PBEsol ΔSCF on r²SCAN+rVV10 geometries run on (101) face of alpha-cristobalite SiO₂ carrying 4.9 hydroxyls per square nanometre as single silanols, Sn atom (bonded to 4 Cl, and to O of the surface) of intact adsorbed SnCl4, 0.61 nm⁻² coverage (remark: its lab check passed, but had no case like this; its calibration, in a metal, may not carry over) finished: Sn 3d5/2 BE (vs. E_vac of the adsorbate-free surface, one-point calibration to experiment) = 493.63 eV
HSE06 ΔSCF on r²SCAN+rVV10 geometries run on hydroxylated rutile SnO2(110), with 4.7 terminal OH and 4.7 bridging OH per nm² (remark: its lab check passed, but had no case like this; its calibration, in a metal, may not carry over) finished: interior Sn 3d5/2 BE (depth ≈ 7 Å, vs. E_vac, one-point calibration to experiment) = 492.29 eV
r²SCAN ΔSCF on r²SCAN+rVV10 geometries run on silicon (100) surface in the 2×1 reconstruction with one hydrogen atom bonded to each dimer atom, Sn atom (in C6H18N3Sn; bonded to 3 N, and to Si of the surface) of the adsorbed product of the step Si-H* + Sn(NMe2)4 → Si-Sn(NMe2)3* + HNMe2, 0.85 nm⁻² coverage (remark: its lab check passed, but had no case like this; its calibration, in a metal, may not carry over; the product may have lower forms) finished: Sn 3d5/2 BE (vs. E_vac of the adsorbate-free surface, one-point calibration to experiment) = 490.18 eV